DFT results

Within r²SCAN-L, La4AgAl(101) [#123] (t_film = 10.9 Å) is found to have an electronic density of states near the Fermi level (within about 0.2 eV) of 1.254 states/eV per atom.
Within r2SCAN, the (001) surface of Ag6Al [I4/mmm] (13.5 Å film) is found to have an electronic density of states near the Fermi level (within about 0.2 eV) of 0.213 states/eV per atom.